According to DFT (PBE), Zr2TiMoSi8 in P2 has an average distance d_avg from Zr to the 10 nearest atoms of 2.786 Å.
At the r2SCAN meta-GGA level, ZrTi3Ge4Si4 in C222 shows an average distance d_avg from Zr to the 10 nearest atoms of 2.807 Å.
According to DFT (PBEsol), HfZrGeSi3 in C2 has an average distance d_avg from Zr to the 10 nearest atoms of 2.821 Å.